DFT results

According to r2SCAN, Ba2 C3 (C2/m) has a net magnetic moment of 0.00 μB per atom.
According to r2SCAN, Ge2 In1 Sc2 (P4/mbm) has a net magnetic moment of 0.00 μB per atom.
According to HSE06+D3, ThTe2 (thorium ditelluride) (R-3m) has a net magnetic moment of 0.00 μB per atom.
At the r²SCANh level, NaF (sodium fluoride) (P63/mmc) shows a net magnetic moment of 0.00 μB per atom.
According to r2SCAN, C1 Hf1 N3 Sc2 Ta1 (P4mm) has a net magnetic moment of 0.00 μB per atom.
At the r²SCAN+rVV10 level, B12 Ge2 Mg1 (Imma) shows a net magnetic moment of 0.00 μB per atom.
According to r²SCAN+rVV10, K3 Nb1 O4 (P-1) has a net magnetic moment of 0.00 μB per atom.
According to r²SCAN+rVV10, Hg1 Te2 (Pa-3) has a net magnetic moment of 0.00 μB per atom.
According to r2SCAN, Li2 Ni2 O6 Ti1 Zn1 (C2/m) has a net magnetic moment of 0.00 μB per atom.
According to r2SCAN, Be2PO3N (P21/m) has a net magnetic moment of 0.00 μB per atom.
According to r2SCAN, Au1 Bi1 In1 Pt1 (P3m1) has a net magnetic moment of 0.00 μB per atom.
According to r²SCAN+rVV10, Bi1 In1 S1 (C2/m) has a net magnetic moment of 0.00 μB per atom.
At the HSE06+D3 level, I2 Mg1 Sb2 (R-3m) shows a net magnetic moment of 0.00 μB per atom.
According to r2SCAN, Au1 Cs2 O4 P1 (Cc) has a net magnetic moment of 0.00 μB per atom.
At the r²SCAN+rVV10 level, InSe (indium(II) selenide) (Pnma) shows a net magnetic moment of 0.00 μB per atom.
At the r²SCAN+rVV10 level, Ag2 Ba1 Si1 Te4 (I-42m) shows a net magnetic moment of 0.00 μB per atom.